First-principles data

1. ZrCu₂Ga (#225), Si atom occupying a Ga lattice site, on 1 of 8 sublattice sites: rev-vdW-DF2 density of states within about 0.4 eV of the Fermi level 0.308 states/eV per atom
2. YFeCo₃B (#191), Al atom occupying a B lattice site, on 1 of 6 sublattice sites: hybrid DFT (HSE06) (remark: doubtful: it includes the strain energy of another functional's geometry) substitution energy 0.8 eV
3. ordered Cs₀.₇₅Rb₀.₂₅PbBr₃ (#229): SCAN (remark: doubtful: it includes the strain energy of another functional's geometry) energy of formation -1.5 eV/atom
4. Ta4VMo (I4/mmm): optB88-vdW (remark: doubtful: it includes the strain energy of another functional's geometry) energy of mixing from Ta2Mo and Ta2V in the P4/mmm structure 3.396 meV/atom
5. WMo2VSe8 (Pmm2), neutral Mo interstitial, 24-atom cell: r2SCAN+rVV10 (remark: doubtful: the cells may differ in a second way, such as a distortion that only some of them made, so their differences needn't come from the stated change) largest shift of a host atom 1.004 Å
6. θ-TaN (P-6m2), Al substituting for Ta, 1 in 18: DFT-PBEsol density of states within about 0.4 eV of the Fermi level 0.267 states/eV per atom
7. Zr3TiS4Se4 (Cm): r2SCAN+D3(BJ)-ATM (remark: doubtful: it includes the strain energy of another functional's geometry) energy of formation -1.6 eV/atom
8. ordered Ba₀.₅Sr₁.₅CuSi₂O₇ (#8): MACE-MPA-0 (machine-learned potential) energy of formation -2.7 eV/atom
9. (010)-oriented WMo₂Ge₆ surface (#69), thickness t = 8.2 Å: DFT (LDA) density of states within about 0.2 eV of the Fermi level 0.722 states/eV per atom
10. AgS₂TaO₇ (#63): HSE06+D3 density 4.932 g/cm³, mean distance to the nearest neighbour 1.678 Å, lattice constant a 11.06 Å, lattice constant b 7.929 Å, lattice constant c 7.140 Å, mean distance from S to its 3 nearest neighbours 1.533 Å
11. Rb2PdCl3I (Amm2), (110) surface, 4.1 Å film: r2SCAN+rVV10 surface energy 0.2 J/m2
12. CoNi3 (P4/mmm): PET-OMat-S (machine-learned potential) lowest optical phonon at the zone centre (negative if imaginary) 152.5 cm⁻¹
13. Pt4NiAu (P4/mmm): r2SCAN+rVV10 (remark: doubtful) net moment 0.4 μB/atom
14. manganese aluminum boride MAB phase, Pd atom occupying an Al lattice site, on 1 of 5 sublattice sites: hybrid DFT (HSE06) density of states within about 0.4 eV of the Fermi level 0.189 states/eV per atom, spin polarisation near the Fermi level -8.32 %, net spin moment of the cell 32.42 μB, largest spin moment on one atom 3.455 μB
15. MgGd₃O (#166), Mn atom occupying a Mg lattice site, on 1 of 6 sublattice sites: DFT-PBEsol lattice constant a 6.779 Å, lattice constant c 8.342 Å, mean distance from the doped site to its 12 nearest neighbours 3.367 Å, change in volume per atom -0.929 %
16. (001)-oriented NaReF₆ surface (#225), thickness t = 12.6 Å: DFT (r2SCAN) surface energy 0.1 J/m2
17. Mg₄Y₃Cu₂ (#12): DFT (LDA) (remark: doubtful: it includes the strain energy of another functional's geometry) energy of formation -0.1 eV/atom
18. (10-10)-oriented Hf₂AlB₆ surface (#191), thickness t = 13.9 Å: optB88-vdW (remark: doubtful: it includes the strain energy of another functional's geometry) surface energy 3.4 J/m2
19. Ta₄Mo₂C₅ (#5): DFT (r2SCAN) density of states within about 0.4 eV of the Fermi level 0.374 states/eV per atom, energy of mixing from Mo6C5 and Ta6C5 in the C2/m structure -14.55 meV/atom
20. Fe₃PtNi₂, slab model of the (110) surface, approximately 7 Å thick, indexed in the unit cell of the ordered structure: DFT (r2SCAN) density of states within about 0.2 eV of the Fermi level 0.788 states/eV per atom, spin polarisation near the Fermi level -65.15 %, largest spin moment on one atom 3.332 μB
21. Pd5InSe (P4/mmm), S substituting for Se, 1 in 4: DFT (LDA) (remark: doubtful: it includes the strain energy of another functional's geometry) substitution energy -0.6 eV
22. VAu (#11): hybrid DFT (HSE06) (remark: doubtful: it includes the strain energy of another functional's geometry) energy of formation 0.0 eV/atom
23. Mg₆ZnGa (#38), neutral Zn vacancy defect, 32-atom supercell: DFT-PBEsol density of states within about 0.4 eV of the Fermi level 0.383 states/eV per atom
24. Ti₅Al₂C₂N (#166), Sn atom occupying a Ti lattice site (next to 3 C), on 1 of 20 sublattice sites: vdW-DF-cx (remark: doubtful: it includes the strain energy of another functional's geometry) substitution energy 4.2 eV